Simulation summary

crystal, symmetry, system, theory, remark, result
monoclinic HfO2, P21/c, "Nb on Hf's site next to Y on Hf's site, charge -1, spin 1/2, about C1 symmetry, nucleus: Hf with 7 O at 2.06 to 2.25 Å, 3.44 Å from the atom with the most spin", r2SCAN on HSE06 geometries, -, net spin on the atom (in its Voronoi cell) 0.006 electrons
Nb₂N (niobium nitride), P-31m, Cdᵢ, PBEsol on r2SCAN geometries, not checked against measurements, solution energy (against bulk Cd) 7.42 eV
IrO₂ (iridium oxide), P4₂/mnm, Pt_O, optB86b-vdW on r2SCAN geometries, not checked against measurements, solution energy (against bulk Pt and O2) 6.74 eV
H-covered diamond (111) surface, -, "reaction NH2(g) + H* → NH3(g) (abstraction by a radical) at a surface C atom, 0.88 nm² cell", r2SCAN+rVV10, -, Bader charge of the reacting C atom at the transition state -0.10 e; Bader charge of the reacting H atom at the transition state 0.21 e; Bader charge of the reacting N atom at the transition state -0.89 e
"Si(CH₂NH₂)(OH)₂-OSiH₃ + F⁻ Si-O bond-cleavage step in water, on a cluster model of a low-κ film or silane monolayer", -, "3 further explicit waters, etchant at 1 mol/L, associative path", PBE0-D3(BJ)/SMD//B3LYP-D4, this method missed its lab check; the change with temperature is unreliable, "log10 of the Eyring rate per bond in s⁻¹ (80 °C, 1 mol/L of etchant) 2.7"
(2×1)-reconstructed Si(100) surface with each dimer atom capped by a single Br, -, "etch step (*Si)2SiBr2 + HCl(g) → (*Si)SiBr2Cl + *SiH (HCl breaking the Si-Si back bond; once the site has reacted with 1 Br2), 1.18 nm² cell", r2SCAN+rVV10, includes the strain of a crowded layer; one ligand starts as a bridge to another atom, length of the new Si-Cl bond in the product 2.12 Å; length of the new Si-H bond in the product 1.50 Å
β-Si₃N₄, P6₃/m, "As_Si, charge -3, As relaxed off the site, like an interstitial beside a vacancy", r²SCAN, -, distance from As to N (the 3rd nearest N among the neighbors of As and of its starting site) 2.87 Å; stretching force constant between As and N (the 3rd nearest N among the neighbors of As and of its starting site) 1.7 eV/Å²; distance from As to N (the 4th nearest N among the neighbors of As and of its starting site) 3.69 Å; stretching force constant between As and N (the 4th nearest N among the neighbors of As and of its starting site) -0.4 eV/Å²
"hydroxylated α-cristobalite SiO₂(101) (single silanols, 4.9 OH/nm²)", -, "band of the O-H stretch of hydrogen-bonded OH bonded to Si (the lower in wavenumber of 2 such; one mode per cell) at the reacting site after the step Si-O-H* + HfCl4 → Si-O-HfCl3* + HCl (earlier: SiCl4 binds at O-H and loses Cl as HCl, then H2O replaces the grafted group's Cl with OH, releasing HCl (three times)), 1.6 nm² cell", GGA-PBEsol, "not checked against measurements; the product may have lower forms; rough, from few k-points", "infrared intensity (per cell, summed over both in-plane directions) 1500 km/mol"
homogeneous gas reaction in which In(C₂H₅)₂F and Zn(C₂H₅)₂ swap ligands to yield In(C₂H₅)₃ and Zn(C₂H₅)F, -, -, transition-state theory with Eckart tunneling on PW6B95-D3(BJ)//ωB97X-D3(BJ), "not checked against measurements; part of the path wasn't followed, so the barrier may be higher; overstated, as the saddle lies below the reactants", "log10 of the rate constant in cm³ molecule⁻¹ s⁻¹ (100 °C, high-pressure limit) -11.6; log10 of the rate constant in cm³ molecule⁻¹ s⁻¹ (200 °C, high-pressure limit) -11.4; log10 of the rate constant in cm³ molecule⁻¹ s⁻¹ (300 °C, high-pressure limit) -11.7; log10 of the rate constant in cm³ molecule⁻¹ s⁻¹ (400 °C, high-pressure limit) -12.2"
atomic oxygen on Ir(100), -, "1.7 O atoms/nm², most stable site", BEEF-vdW on rescaled rev-vdW-DF2 geometries, "the same calculation in rev-vdW-DF2 missed its lab check on pure metals; the real surface reconstructs, unlike this one", "adsorption energy (O taken from gaseous H2O minus H2, negative if exothermic) 0.53 eV"
W₂C (tungsten carbide), P-31m, "vacancy-mediated migration of Pd, on W's site, paired with a vacancy of W", RPBE on r2SCAN geometries, the same calculation in r2SCAN missed its lab check, activation energy of diffusion at a fixed vacancy concentration 2.74 eV
monoclinic ZrO2, P21/c, "Ca on Zr's site next to F on O's site, charge 0, spin 1/2, on the O site with 3 Zr at a mean 2.09 Å, about C1 symmetry, nucleus: Ca with 1 F at 2.23 Å and 6 O at 2.26 to 2.40 Å, part of the defect, 2.36 Å from the atom with the most spin", PBEsol on HSE06 geometries, "this charge is never the stable one; the sign means little, as η is near 1", quadrupole coupling eQVzz/h of ⁴³Ca 2.89 MHz
polar o-HfO₂ with 6.25% of the cations replaced by Nd and 1.56% of the O sites left vacant as compensation, -, "(111) film at -2% biaxial strain, one quasi-random Hf30Nd2O63 cell, lowest unconstrained path found for polarization reversal in 32 formula units", HSE06 on r2SCAN+rVV10 geometries, 4f levels left out, calculated band gap (at the transition state) 5.01 eV
pristine tantalum (110) substrate, -, "N atom (in C6H18HfN3; bonded to 2 C and Hf) of the adsorbed product of the step Hf(NMe2)4 → Hf(NMe2)3* + NMe2*, coverage 0.81 per nm²", r2SCAN ΔSCF on r2SCAN+rVV10 geometries, "not checked against measurements; the product may have lower forms; the hole is probably overscreened in this small cell; a charge-transfer final state, so the main line may lie higher", "core-level N 1s binding-energy shift (relative to N bonded to 2 C and Hf in gaseous Hf(NMe2)4, after adding the adsorbate-free surface's work function) 0.15 eV; final-state (screening) part of the N 1s shift (relative to N bonded to 2 C and Hf in gaseous Hf(NMe2)4, after adding the adsorbate-free surface's work function) -1.72 eV"
bromine-doped 2H-MoSe₂ (P63/mmc) at a doping level of 6.7×10²⁰ atoms/cm³ (2.08% Se-site substitution), -, "bulk layered crystal, periodic array of neutral dopants, at the undoped r2SCAN+rVV10 lattice, no spin-orbit coupling", TASK on r2SCAN+rVV10 geometries, not checked against measurements; its carriers are neither clearly free nor bound, "band velocity relative to the undoped band's (corrected for the array's band folding, conduction band, at the level that one electron per dopant would reach) 1.02; spectral weight kept by the unfolded band (conduction band, at the level that one electron per dopant would reach) 81 %; share of the band on Br (conduction band, at the level that one electron per dopant would reach) 0.8 %; share of the band on the replaced atom before doping (conduction band, at the level that one electron per dopant would reach) 0.5 %"
Nb, Im-3m, "substitutional Ru on the Nb site at the 1/2⟨111⟩ screw dislocation, Burgers vector 1/2⟨111⟩, line along ⟨111⟩, one defect per 8.5 Å of line", RPBE on PBEsol geometries, "the same calculation in r2SCAN missed its lab check in other metals; only the best place tried, as it's hardly bound or is repelled", binding energy to the dislocation (positive if they attract) -0.04 eV
pristine p(2×2)-reconstructed Ge(100) with buckled dimers, -, "C atom (bonded to H, 2 C and Ru; C-C 1.44 to 1.49 Å, C-Ru 2.22 Å; one of 2 alike) of intact adsorbed Ru(EtCp)2, coverage 0.78 per nm²", PBEsol ΔSCF on r2SCAN+rVV10 geometries, "not checked against measurements; partly dissociated, with a bond stretched by over 18%", "core-level C 1s binding-energy shift (relative to C bonded to H, 2 C and Ru in gaseous Ru(EtCp)2, the higher in binding energy of 2 such) -0.99 eV"
beta-Ga₂O₃, -, "(Be_Ga–Li_Ga) defect complex, charge 0, spin 1/2, on the Ga site with 4 O at a mean 1.84 Å and the Ga site with 4 O at a mean 1.84 Å, about C1 symmetry, nucleus: O with 2 Ga at 1.87 to 1.96 Å and 1 Li at 1.93 Å, with the most spin", HSE, -, net p spin on the atom (in its PAW sphere) 0.544 electrons
Al at the interface of a Σ7 (0001) twist bicrystal of hcp Ru, -, "substituting for Ru, 2.26 solute atoms per nm²", r²SCAN, -, "shortest Al-Ru distance 2.57 Å; Bader charge of the Al solute 1.94 e; expansion normal to the boundary, relative to the clean one 0.01 Å"
one Cr atom on unsupported 1H-MoS₂ monolayer at 4% biaxial tensile strain with a closest pair of S vacancies split between the two faces, -, -, r2SCAN+rVV10, not checked against measurements; assumes that the spin changes freely, barrier to pass through the sheet from where it lands 1.82 eV
GaAs (gallium arsenide), -, "(Te_As–Hᵢ) defect complex, in its lowest form at each charge", DD-r2SCAN, -, lowest principal value of the elastic dipole (positive if it expands the crystal) (charge 0) 7.1 eV; middle principal value of the elastic dipole (positive if it expands the crystal) (charge 0) 7.1 eV; highest principal value of the elastic dipole (positive if it expands the crystal) (charge 0) 7.7 eV
"Si₂H₆(ads) → SiH₃SiH₂(ads) + H(ads) on NbSi₂(10-12) (Si termination, I precoverage 5.2 nm⁻²)", -, 1.53 nm² cell, harmonic transition-state theory on optB88-vdW//rev-vdW-DF2, "the same calculation in rev-vdW-DF2 missed its lab check on clean surfaces' barriers; the surface itself rearranges; an adsorbed state may be short-lived; the layer rearranges into a higher form than its reference, and a lower one may exist; no saddle, as the path falls straight to the products", log10 of the forward rate constant in s⁻¹ (200 °C) 10.0; log10 of the forward rate constant in s⁻¹ (300 °C) 10.1; log10 of the forward rate constant in s⁻¹ (400 °C) 10.1
bixbyite Y₂O₃, -, "(Si_Y–Hᵢ) defect complex, charge +2, C1 symmetry, local vibrational mode: the 2nd highest of 7, a bend or wag of H across its bond to O", r²SCAN, -, isotope shift of the harmonic wavenumber (¹⁸O in place of ¹⁶O at an O 0.99 Å from the defect's H) -2.7 cm-1
wurtzite-type Zn₀.₆₇Mg₀.₃₃O containing Si at 2.08% of cation sites and charge-balancing cation vacancies at 2.08% of cation sites, -, "stress-free, one quasi-random Zn30Mg16SiO48 cell", HSE, the same calculation in r2SCAN+rVV10 missed its lab check, optical permittivity perpendicular to c 3.28; optical permittivity along c 3.34
otherwise unpassivated AlSb(110) surface, -, "reaction C(CH3)3* → H* + CH2C(CH3)2(g) (β-hydride elimination; the group's β H atom goes to a surface Sb atom that is bonded to its site) at two bonded surface atoms (Al-C(CH3)3 and bare Sb), 1.61 nm² cell", r2SCAN+rVV10, not checked against measurements; a lower path may exist, activation barrier 1.79 eV; reverse barrier (from the adsorbed products) 0.49 eV
Al₇BN₈, Cm, "Ni_Al, an ordered alloy, on the 4b site with 4 N neighbours at a mean 1.90 Å", DD-RSH-CAM, less sure for a partly filled d or f shell; this method missed its lab check, transition level above valence band (+2/0) 1.73 eV; transition level below conduction band (+2/0) 4.16 eV; transition level above valence band (0/-1) 1.89 eV; transition level below conduction band (0/-1) 4.00 eV; transition level above valence band (-1/-2) 5.32 eV; transition level below conduction band (-1/-2) 0.57 eV
ordered Ga₀.₈₇₅Al₀.₁₂₅As, F-43m, "Si_Al, an ordered alloy, with the pure elements as reservoirs", r2SCAN with HSE06 band edges, not checked against measurements, formation energy with Fermi level in mid gap 1.33 eV; most stable charge with Fermi level in mid gap 1 e
amorphous In-Ga-Zn-O (In:Ga:Zn = 2:1:3), -, "Ga atom (bonded to 4 O; 3.82 Å from the defect) at an O vacancy (charge 0; the missing O was bonded to 3 In and 1 Zn; nearest metals Zn at 1.9 Å, In at 1.9 Å, In at 2.1 Å, In at 2.3 Å and Ga at 3.3 Å)", HSE06 on r2SCAN geometries, such values missed their lab check; a learned potential made the glass, quadrupole coupling C_Q of ⁷¹Ga -13.8 MHz
nitrogen-doped 2H-MoS₂ (P63/mmc) at a doping level of 7.7×10²⁰ atoms/cm³ (2.08% S-site substitution), -, "bulk layered crystal, periodic array of neutral dopants, at the undoped r2SCAN+rVV10 lattice, no spin-orbit coupling", TASK on r2SCAN+rVV10 geometries, not checked against measurements, shift of the valence band edge on doping (aligned at the host's cores) 0.176 eV; spectral weight kept by the valence band edge 80 %; share of the valence band edge on N 5.2 %; shift of the conduction band edge on doping (aligned at the host's cores) 0.055 eV; spectral weight kept by the conduction band edge 93 %; share of the conduction band edge on N 0.3 %
Al2SiO5 on GaN(0001), -, N atom (bonded to 1 Si at 1.78 Å and 3 Ga at 2.00 to 2.01 Å; bonded to the added Si; 1.5 Å into the GaN from the interface at the Ga face (0001) of GaN) at a Ga dangling bond (backed by three N) with Si in place of the Ga (charge +1; spin moment 1 μB; 1.0 Å into the GaN from the interface at the Ga face (0001) of GaN) in a stack, PBEsol ΔSCF on HSE06 geometries, atoms' shifts narrowly missed their lab check; one small model of the interface, initial-state part of the N 1s shift (relative to the same atom without the defect) 0.96 eV; final-state (screening) part of the N 1s shift (relative to the same atom without the defect) -0.02 eV
dissociation step *CCHCHC → *CHCHC + *C on the (111) facet of Pt, -, -, optB88-vdW//rev-vdW-DF2, not checked against measurements, reaction energy (each species adsorbed separately) 0.50 eV
an As vacancy near the interface of pseudomorphic In0.5Al0.5As on In0.5Ga0.5As(001), -, "8.1 Å into the In0.5Al0.5As from interface 2, at a site bonded to 2 Al + 2 In", HSE, one site in one model; includes a wider rearrangement of the stack; this method missed its lab check, effective correlation energy U (charge -1) 0.65 eV